First-principles data

* C4F6 (R-3m), at 6 GPa: M08-SO calculated electronic band gap 10.5 eV
* tetragonal TiRu$_{4}$Nb$_{3}$ (I4/mmm), on the lattice of Nb3Ru4Cu: DFT (PBEsol) calculated electronic band gap 0.0 eV
* rhombohedral MoNbSe$_{4}$ (R3m), at 8 GPa: DFT-LDA calculated electronic band gap 0.0 eV
* orthorhombic sodium tantalate (Pnma): HSE06@PBE calculated electronic band gap 4.5 eV; vs expt.: band gap 4.1 eV (orthorhombic, direct)
* monoclinic ordered AlSe$_{0.5}$S$_{0.5}$ (P2$_{1}$/m): HSE06+D3(BJ) calculated electronic band gap 2.0 eV
* orthorhombic In$_{6}$AsSb$_{5}$ (Pmm2): TASK calculated electronic band gap 0.2 eV
* trigonal Sn$_{2}$Zr$_{3}$HfAs$_{2}$ (P3m1): HSEsol calculated electronic band gap 0.0 eV
* GeSi6C (Amm2), +1.5% uniaxial strain along [001]: DFT (r2SCAN) calculated electronic band gap 0.0 eV